First-principles data

Crystal; Symmetry; Case; Method; Remark; ¹⁷⁷Hf isotropic hyperfine parameter a_iso [MHz]; ¹⁷⁷Hf anisotropic hyperfine parameter b (A∥ = a + 2b) [MHz]
HfO2; Pca21; Ta on Hf's site next to Y on Hf's site, charge -1, spin 1/2, about C1 symmetry, nucleus: Hf with 7 O at 2.03 to 2.24 Å, 3.39 Å from the atom with the most spin; r²SCAN on HSE06 geometries; "hardly checked against measurements for such a metal; the electron may be partly the host's own; the isotropic part lacks core polarization"; 6.42; -0.27